Calculated properties

[TASK] interstitial H atom near the interface of HfO2 with GaAs(110), 6.2 Å into the GaAs from interface 2, the lower (110) face of GaAs against HfO2, bonded to 1 As + 1 Ga at charge +1, bonded to 1 Ga at charge -1 (remark: one site in one model; a metastable level in HSE06; its depth differs with its charge; the same calculation in HSE06 missed its lab check): transition level above valence band of GaAs (+1/0) = 1.23 eV